Simulation summary

r2SCAN meta-GGA run on VCo5Ni2 intermetallic in Pmmm finished: heat of formation = 0.0 eV per atom
HSEsol run on ZnP2 in Pna21 finished: heat of formation = -0.3 eV per atom; vs observed: ZnP2 (phase not stated): formation enthalpy = -101.7 kJ/mol (298 K)
HSE06 hybrid DFT run on AgGaI4 in P-42c finished: calculated band gap = 2.5 eV
DFT (PBE) run on cubic perovskite TlMnCl3 in Pm-3m finished: heat of formation = -1.1 eV per atom
DFT (PBEsol) run on Li4Ag2In intermetallic in Fmm2 finished: heat of formation = -0.2 eV per atom
r2SCAN meta-GGA run on CrLaOS in P4/nmm finished: heat of formation = -2.3 eV per atom
r2SCAN meta-GGA run on beryllium tetrafluoroborate (Be(BF4)2) in C2 finished: net spin moment = 0.0 μ_B/atom
r2SCAN meta-GGA run on CaSr3N2I2 in Cm finished: incompressibility = 47 GPa
r2SCAN+rVV10 run on potassium hexachloroniobate(V) (KNbCl6) in P-4n2 finished: heat of formation = -1.8 eV per atom
r2SCAN+D3 run on antimony(III) fluoride (SbF3) in Ama2 finished: theoretical density = 4.67 g/cm^3, E_hull (compound itself excluded from the hull) = -80 meV per atom; vs observed: density = 4.379 g/cm³ (orthorhombic, 294 K)
r2SCAN+rVV10 run on NaSbO4H2 in P2_12_12 finished: net spin moment = 0.0 μ_B/atom
r2SCAN meta-GGA run on Mn3Cu3SiP2 in P-62m (remark: the magnetic order is undecided) finished: net spin moment = 0.0 μ_B/atom
r2SCAN meta-GGA run on monoclinic erbium oxide hydroxide finished: V/N = 11 A^3/atom
r2SCAN meta-GGA run on La2NH3 in R3m finished: calculated lowest direct bandgap = 2.24 eV
r2SCAN meta-GGA run on Re3W3Si2N6 in P3m1 finished: calculated band gap = 0.0 eV
r2SCANh run on Li5TlO4 (lithium thallium oxide) in I-42m finished: net spin moment = 0.0 μ_B/atom
r2SCAN+U run on NaAg2FeF6 (sodium silver iron fluoride) in Fm-3m finished: net spin moment = 0.0 μ_B/atom
DD-r2SCANH with spin-orbit coupling run on potassium tetrafluoropalladate(II) (K2PdF4) in C2/m finished: lowest direct band-to-band transition energy minus band gap in DD-r2SCANH = 0.09 eV
HSE06 hybrid DFT run on barium zirconium borate (BaZr(BO3)2) in R-3 finished: calculated lowest direct bandgap = 6.16 eV, theoretical density = 4.36 g/cm^3, E_hull (compound itself excluded from the hull) = -25 meV per atom
r2SCAN meta-GGA run on Ta2ReOs intermetallic in Fm-3m finished: net spin moment = 0.0 μ_B/atom
DFT (PBE) run on CeEuAl2O6 (cerium europium aluminum oxide) in Fm-3m finished: V/N = 11 A^3/atom
r2SCAN+rVV10 run on monoclinic gadolinium orthoniobate finished: shear modulus of elasticity = 64 GPa, elastic modulus = 168 GPa
r2SCAN meta-GGA run on MnFeCo3 intermetallic in Cm finished: theoretical density = 8.22 g/cm^3, E_hull (compound itself excluded from the hull) = 45 meV per atom, cohesive energy (E_coh) = 4.53 eV per atom, D(EF) = 0.46 per eV per atom
r2SCAN meta-GGA run on SnZn3O2N2 in Pm finished: V/N = 13 A^3/atom
PBE+U run on Mn3Fe2O8 (manganese iron oxide) in C2/m finished: calculated band gap = 1.3 eV
r2SCAN meta-GGA run on CeSi2 in Cmcm finished: theoretical density = 5.01 g/cm^3, E_hull (compound itself excluded from the hull) = 215 meV per atom, cohesive energy (E_coh) = 4.90 eV per atom, D(EF) = 0.92 per eV per atom; vs observed: CeSi2 (I41/amd): density = 5.41 g/cm³
r2SCAN+U run on mercury ferrite (HgFe2O4) in Fd-3m finished: heat of formation = -1.3 eV per atom
DFT (PBE) run on carborundum (SiC) in Imm2 finished: heat of formation = -0.1 eV per atom; vs observed: SiC (β, cubic, F-43m): formation enthalpy = -65.3 kJ/mol, or -0.338 eV/atom (298 K)
r2SCAN meta-GGA run on Zr5MnSn3 intermetallic in P6_3/mcm finished: maximum magnetic moment on an individual atom = 3.94 μB, magnetization = 0.00 T, magnitude of the spin polarization at the Fermi level = 0.0 %, E(lowest non-FM order) − E(FM) = -11 meV per magnetic atom
r2SCAN meta-GGA run on Be3Eu4Ge3F2 in R3m finished: calculated band gap = 0.0 eV
HSE06 hybrid DFT run on strontium metatantalate (SrTa2O6) in Cmcm finished: calculated band gap = 4.0 eV; vs observed: SrTa2O6 (phase not stated): band gap = 4.4 eV (powder)
derived from the RPA on formation and cohesion (on PBEsol's orbitals) run on Li4BeN2 (lithium beryllium nitride) in R-3m finished: RPA-calculated energy of formation per atom of nitrogen = -2.33 eV